First-principles data

When Hf3 Sc1 Zn8 in P3m1 is calculated with r²SCAN, the calculated band gap is 0.00 eV.